Computed values

Task: estimate the rVV10 result for a 2D sheet of SnGeF4 [P2_1] (1L).
Answer: harmonic mean of the directional hole effective masses 2.292 m_0

Q: What does DFT (LDA) give for Li4Zn4As3P [P-43m]?
A: The harmonic mean of the directional hole effective masses is 0.153 m_0, the G_VRH is 50.71 GPa, the E_VRH is 124.2 GPa, the highest Gamma-point phonon wavenumber of the calculated cell is 399.1 cm⁻¹, the ΔH_mix relative to LiZnAs (F-43m) and LiZnP (F-43m) is 2.902 meV per atom and the Poisson's ratio (Hill) is 0.224.